Simulation summary

CsAcOSe [R3m]
functional: r²SCAN
density: 6.187 g/cm³
mean distance to the nearest neighbour: 2.907 Å
lattice constant a: 4.167 Å
lattice constant c: 24.36 Å
mean distance from the O site to its 3 nearest neighbours: 2.562 Å

orthorhombic SiS2 [Ibam], -3% uniaxial strain along [100]
functional: HSE06+D3
calculated smallest direct gap: 4.528 eV

Ba2IrZnN [P4/mmm]
functional: MACE-MPA-0 (machine-learned potential)
lowest optical phonon at the zone centre (negative if imaginary): 18.89 cm⁻¹

Al4CS4 [Cmc2_1]
functional: LDA
mean electron effective mass: 0.33 electron masses

BaLaZn2Si2 [P-3m1]
functional: WC
density of states within about 0.2 eV of the Fermi level: 0.619 states/eV per atom

Ta7Mo [Cmmm]
functional: HSE
lowest optical phonon at the zone centre (negative if imaginary): 92.09 cm⁻¹

Hf3Zn2In [P4/mmm]
functional: HSE
lowest optical phonon at the zone centre (negative if imaginary): 61.04 cm⁻¹

BaSn2S3 [P-3m1]
functional: TM
formation energy: -1.02 eV per atom

MgCu2SnSe3Te [Cm]
functional: SevenNet-l3i5 (machine-learned potential)
lowest optical phonon at the zone centre (negative if imaginary): 48.80 cm⁻¹

ordered Cd0.8Zn0.2S0.8Se0.2 [R3m]
functional: Stillinger-Weber (force field)
remark: without LO-TO splitting
highest zone-center phonon frequency: 423 cm⁻¹

ordered Ta0.5Nb2.5Co [I4/mmm]
functional: r²SCAN
calculated band gap: 0.00 eV

Sn3Ge2C [I-4m2], ε_[001] = -1%, uniaxial
functional: GGA-PBEsol
lowest optical phonon at the zone centre (negative if imaginary): 43.38 cm⁻¹

Ta2WB2 [P4/mbm]
functional: PET-MAD-S 1.6 (machine-learned potential)
remark: without LO-TO splitting
highest zone-center phonon frequency: 589 cm⁻¹

Ti2CoIr3 [R-3m]
functional: r²SCAN
bulk modulus: 261 GPa

ordered Zn0.25Cd0.75Te [R3m]
functional: Stillinger-Weber (force field)
remark: without LO-TO splitting
highest zone-center phonon frequency: 261 cm⁻¹

SrGeAs2O8 [C2/m]
functional: r²SCAN
lowest optical phonon at the zone centre (negative if imaginary): 32.51 cm⁻¹
mean electronic relative permittivity: 3.116
long-wavelength refractive index (mean over directions): 1.765

Ti4Al [I4/m]
functional: r2SCAN-L
formation energy: -0.19 eV per atom

Pt2Cu2AsPS4 [Cm]
functional: r2SCAN+SOC
density of states within about 0.4 eV of the Fermi level: 0.138 states/eV per atom

Ti2Hg [I4/mmm]
functional: HSE
formation energy: -0.12 eV per atom

ordered Cd0.2Zn0.8Se0.8Te0.2 [Cm], fixed MgZn4Se4Te cell
functional: GGA-PBEsol
remark: doubtful
mean electronic relative permittivity: 7.946
long-wavelength refractive index (mean over directions): 2.819

LiK2AgO2 [I4/mmm]
functional: HSE12s
volume: 19.6 Å³ per atom

HgPbS2 [P-4m2]
functional: GGA-PBEsol
calculated smallest direct gap: 0.937 eV

BaMgAg2In2 [P-3m1]
functional: optB86b-vdW
density of states within about 0.2 eV of the Fermi level: 0.529 states/eV per atom

GaAl2P3 [P6_3mc]
functional: HSE
volume: 20.4 Å³ per atom